Calculated properties

Formula & Space group & Theory & Result \\
\hline
monoclinic TaIrO5 & P2_1/c, #14 & r²SCAN+rVV10 & ΔEf -1.93 eV/atom \\
Bi3GaTe6 & P21/c & r²SCAN+rVV10 & total magnetic moment per atom 0.00 μ_B/atom \\